Y-doped monoclinic Hf0.5Zr0.5O2 (P21/c) with Y on 6.25% of cation sites and charge-compensating vacancies on 1.56% of O sites (εxx = εyy = +2% referred to the polar phase's (001) plane, this phase's own lowest-energy orientation, one SQS realization, Hf15Zr15Y2O63) was studied in r²SCAN+rVV10 (remark: not checked against measurements), where its mean static permittivity (at fixed strain) equals 18.1, its static permittivity normal to the film (at fixed strain, with its long axis in the film's plane and its twofold axis in the film's plane) equals 20.2, its mean optical permittivity equals 4.62, its lowest principal static permittivity (at fixed strain) equals 15.6, its middle principal static permittivity (at fixed strain) equals 18.4 and its highest principal static permittivity (at fixed strain) equals 20.2.
An O atom (bonded to 1 In, 1 Ga and 1 Zn; 2.86 Å from the defect) at interstitial H (charge +1; as a hydroxyl; nearest metals Ga at 2.5 Å, Zn at 2.6 Å, Zn at 2.6 Å, Ga at 2.7 Å and In at 2.7 Å) in non-crystalline In–Ga–Zn oxide with [In]:[Ga]:[Zn] = 1:1:2 was studied in LAK on r²SCAN geometries (remark: such values missed their lab check; a learned potential made the glass), where its quadrupole coupling C_Q of ¹⁷O equals -2.72 MHz.
A vacant germanium site neighboring boron substituting for silicon (VGe–BSi) in zinc-blende SiGe (ordered alloy, total magnetic moment 1 μB for q = 0 and 0 μB for q = -1) was studied in DD-r²SCAN (remark: the same atoms are lower as another defect; the spin is unsure; a lower electronic state was found; such values missed their lab check), where its vertical emission energy if radiative (electron capture at charge 0) equals 0.31 eV, its vertical photoionization energy (electron release from charge -1) equals 0.87 eV, its vertical emission energy if radiative (hole capture at charge -1) equals 0.23 eV and its vertical photoionization energy (hole release from charge 0) equals 0.79 eV.
An N atom (bonded to 1 H at 1.03 Å and 3 Si at 1.81 to 2.06 Å; 4.8 Å from the defect's centre; 3.2 Å into the amorphous Si3N4 from the interface) at an N vacancy (charge +1; 5.8 Å into the amorphous Si3N4 from the interface) in a stack of SiO2 on Si3N4 was studied in DFT-HSE06 (remark: one small model of the interface; atoms move off their sites), where its intrinsic-atomic-orbital (IAO) charge of N (ground state) equals -0.90 e.
Within ωB97M-V//r²SCAN+rVV10, an inhibitor layer of ethanethiol (bound by EtSH + NH2* → C2H5S* + NH3) on NH2/NH-terminated amorphous Si3N4 (4.3 NH2/nm², 4.3 NH/nm²) (1.16 nm² supercell) (remark: r2SCAN+rVV10 missed its lab check on layers' densities and losses; one patch of a glass that a learned potential made; the slab has a lower form; this layer may not form) is found to have a reaction energy per added molecule (from 0 to 0.9 per nm²) of -0.33 eV, a reaction energy per added molecule (from 0.9 to 1.7 per nm²) of -0.20 eV, a reaction energy per added molecule (from 1.7 to 2.6 per nm²) of -0.18 eV, a reaction energy per added molecule (from 2.6 to 3.4 per nm²) of -0.14 eV and a reaction energy per added molecule (from 3.4 to 4.3 per nm²) of 0.54 eV.
Within r²SCAN on r²SCAN+rVV10 geometries, a C atom (bonded to 3 H and C; one of 4 alike) of intact adsorbed SiH3(NiPr2) on bare (111)-oriented copper surface (surface concentration Γ = 1.14 nm⁻²) (remark: at best metastable, as a reacted form is lower) is found to have a Bader charge of C (ground state) of 0.02 e and a range of the initial-state C 1s shifts over the like atoms (highest less lowest) of 0.14 eV.
gaseous BMe2(dmae) (dmae: 2-dimethylaminoethoxo) was studied in PBE0-D3(BJ), where its shortest B-C distance (centre to ligand) equals 1.602 Å, its longest B-C distance (centre to ligand) equals 1.617 Å, its B-O distance (centre to ligand) equals 1.460 Å, its B-N distance (centre to ligand) equals 1.722 Å, its intrinsic atomic orbital charge on the central B equals 0.34 e and its Bader charge on the central B equals 2.09 e.
the antipolar o-phase (Pbca) of Hf0.5Zr0.5O2 in which N replaces 6.25% of the host anions and charge-balancing vacancies take up 3.12% of the O sublattice (fully relaxed Hf16Zr16O58N4 supercell, one special quasi-random structure) was studied in DFT-r2SCAN (remark: not checked against measurements), where its shortest edge of the pseudocubic cell equals 5.041 Å, its middle edge of the pseudocubic cell equals 5.112 Å and its longest edge of the pseudocubic cell equals 5.218 Å.
the reaction Rh(acac)(CO)2* → Rh(CH3C(O)CHC(CH2)O)(CO)2* + H* on Rh(111) precovered with 1.3 acac per nm² (1.57 nm² cell, acac: acetylacetonate) was studied in optB88-vdW//rev-vdW-DF2 (remark: the same calculation in rev-vdW-DF2 missed its lab check on clean surfaces' barriers), where its activation barrier from the adsorbed reactant equals 0.58 eV, its energy of the transition state relative to the gas-phase reactant equals -2.72 eV and its energy of the transition state less that on the clean surface, both relative to the gas equals 0.12 eV.
Within RPBE + transition-state theory with a kT/h prefactor, a C_3≡Si• defect near the interface of SiO2 on the polar faces of 4H-SiC (0.8 Å into the 4H-SiC from interface 1, the Si face, (0001), of 4H-SiC against SiO2, total charge 0, reaction: Si-H → H in one of that atom's back bonds) (remark: one path at one site in one model; the same calculation in HSE06 missed its lab check) is found to have a log10 of the zero-point-corrected forward rate per second (at 125 °C) of -26.1 and a log10 of the zero-point-corrected forward rate per second (at 400 °C) of -9.9.
Within scalar-relativistic ωB97M-V, an isolated system of one neutral strontium atom and one neutral iodine atom (pair energy minus the sum of the isolated-atom energies, lowest state found) (remark: not checked against measurements) is found to have an interaction energy (2.4 Å apart) of -1.057 eV and an interaction energy (2.6 Å apart) of -2.371 eV.
Within r²SCAN+rVV10, HfCp(NMe2)3 adsorbed on Si(100)-(2×1), with one H on each dimer atom (molecularly adsorbed at 0.85 per nm²) is found to have a net Bader charge on the adsorbate of 0.01 e and a vacuum level shift on adsorption of -0.26 eV.
A Zn atom (bonded to 4 O; 3.89 Å from the defect) at interstitial H (charge -1; as a hydroxyl; nearest metals Ga at 2.5 Å, Ga at 2.6 Å, Zn at 2.6 Å, Ga at 2.8 Å and Zn at 2.9 Å) in amorphous phase of InGaZnO4 (270 K/ps quench) was studied in HSE06 on r²SCAN geometries (remark: such values missed their lab check; a learned potential made the glass; it may ionize in a larger cell; metals trap two of the electrons, and in HSE06 such forms are almost never as stable as charge +1), where its quadrupole coupling C_Q of ⁶⁷Zn equals 32.3 MHz.
Antisite gallium on the arsenic sublattice (GaAs) in zinc-blende GaAs (F-43m, cubic) (charge -1, spin 1/2, about C3v symmetry, nucleus: As with 4 Ga at 2.45 to 2.46 Å, 4.1 Å from the atom with the most spin, mean of 3 alike) was studied in DFT-HSE06 (remark: the isotropic part lacks core polarization; in a test radical the isotropic part was over 25% off the all-electron value), where its isotropic ⁷⁵As hyperfine coupling a equals 37.3 MHz and its axial ⁷⁵As hyperfine coupling b (A∥ = a + 2b) equals 16.7 MHz.
Within harmonic transition-state theory on optB88-vdW//rev-vdW-DF2, the reaction Ru(cymene)* + O* → Ru* + cyclo[C(CH(CH3)2)CHCHC(CH3)(O)CHCH]* on Ru(10-11) (cymene: p-cymene) (remark: the same calculation in rev-vdW-DF2 missed its lab check on barriers; the saddle is only one stage's, and another may be higher; DFT didn't follow the whole path) is found to have a log10 of the forward rate constant in s⁻¹ (200 °C, per site at unit coverages) of -14.1, a log10 of the forward rate constant in s⁻¹ (300 °C, per site at unit coverages) of -9.6, a log10 of the forward rate constant in s⁻¹ (400 °C, per site at unit coverages) of -6.5 and a log10 of the backward rate constant in s⁻¹ (300 °C, per site at unit coverages) of -0.5.
Within CCSD(T)//ωB97X-D3(BJ), the gas-phase dissociative ionization e⁻ + GaMe2(SMe) → GaMe(SMe)⁺ + CH3 + 2 e⁻ (remark: not checked against measurements) is found to have a thermochemical threshold energy at 0 K of 9.64 eV.
the (011) twin boundary in monoclinic HfO2 was studied in DFT-r2SCAN (remark: not checked against measurements; may depend on the cell's size), where its grain boundary energy equals 0.724 J/m² and its excess volume per area equals -0.14 Å.
The reaction ZnBr* + F* + SiBr4(g) → ZnBr2* + SiFBr3(g) at a top Zn atom (originally bonded to 5 F) on (110)-oriented ZnF2 surface (1.65 nm² surface cell) was studied in rev-vdW-DF2//r²SCAN+rVV10 (remark: not checked against measurements), where its reaction energy of the ligand's uptake equals -0.78 eV.
Within rev-vdW-DF2//r²SCAN+rVV10, XeF2 adsorbed on AlN(0001), with NH2 on three in four of the top Al atoms and NH3 on the rest (coverage 1.00 per nm², intact) (remark: not checked against measurements; the slab has an unscreened polarization field; at best metastable, as a reacted form is lower in r2SCAN+rVV10) is found to have an adsorption energy (negative if bound) of -0.26 eV.
Within optB88-vdW//rev-vdW-DF2, CN adlayer on Si-terminated NiSi2(111) (surface cell area 1.15 nm²) (remark: not checked against measurements; the surface itself rearranges; at best metastable in rev-vdW-DF2; lies above a mixture of thinner and denser layers in rev-vdW-DF2) is found to have a mean formation energy per adsorbate (9.5 per nm², against CH4(g), NH3(g) and H2(g)) of 2.76 eV.
Within r²SCAN+rVV10, the reaction H* + H* → H2(g) (recombinative desorption) at two neighbouring atoms of a step's edge (C-H and C-H) on stepped H-terminated 4H-SiC(0001) surface with bilayer-high steps (2.62 nm² surface cell) is found to have a zero-point correction to the reaction energy (to the separated products) of -0.34 eV.
Within ωB97M-V//ωB97X-D3(BJ), dissociative electron capture by gaseous NbOBr3 to give NbOBr2⁻ and atomic bromine (remark: not checked against measurements) is found to have a thermochemical threshold energy at 0 K of 1.28 eV.
Within PBEsol + Landauer transport, Sn substituting for Ru at the Σ3 (112)[1-10] symmetric tilt grain boundary in CsCl-type RuAl (segregant areal density 4.59 nm^-2) (remark: the same calculation in r2SCAN missed its lab check on pure metals' clean boundaries; the solute changed the boundary's structure; may not be converged) is found to have a specific resistance added to the clean boundary's of 1.21 fΩ m², a specific resistance of 1.83 fΩ m², a mean electron reflection probability of 71.4 % and a Landauer conductance per area of 0.3903 ×10¹⁵ S/m².
Within ωB97M-V/SMD//B3LYP-D4 with no outer waters, [Al(C2H3O2)(OH)(H2O)4]⁺(aq) (octahedral, singlet, ligand bound by 1 carboxyl O; ligand, in any protonation state: acetate) is found to have an intrinsic atomic orbital charge on Al of 1.49 e, an intrinsic atomic orbital charge on the acetate ligand of -0.58 e, a mean intrinsic atomic orbital charge per water ligand of 0.18 e, an intrinsic atomic orbital charge on the hydroxide ligand of -0.62 e and an intrinsic atomic orbital charge on the most positive H of 0.446 e.